Simulation summary

At the PBEsol level, RbCuSe (space group #139) shows a calculated energy band gap of 1.12 eV. As measured, PtAs2 (Pa-3) has a band gap of 0.5 eV (ceramic, thermal gap, approximate, resistivity vs temperature). According to HSE06, platinum diarsenide (space group #205) has a calculated energy band gap of 0.69 eV. According to PBE0+SOC, Na₂TiSe₃ (space group #44) has a calculated energy band gap of 3.16 eV. At the SCAN+rVV10 level, BaHfSe₃ (space group #167) shows a calculated energy band gap of 1.04 eV. At the MS1 level, CsPSSe₂ (space group #71) (+0.8% [100] uniaxial strain) shows a calculated energy band gap of 2.00 eV. According to SCAN, Mg₂ZnAs₂ (space group #156) (under biaxial strain of -1.5% in the (0001) plane) has a calculated energy band gap of 0.88 eV. At the LDA level, XA-type Fe₂CoSi (under biaxial strain of -0.75% in the (001) plane) shows a calculated energy band gap of 0.00 eV. At the HISS level, MgCdHg₂Te₄ (space group #111) shows a calculated energy band gap of 1.41 eV.